First-principles data

crystal, space group, system, method, calculated VBM–CBM gap [eV]
Pb2MgN6C6O6, R-3, on the lattice of Ba2MgN6C6O6, RS-DDH, 5.63
ScPd2Ga, P6_3/mmc, -, WC, 0.00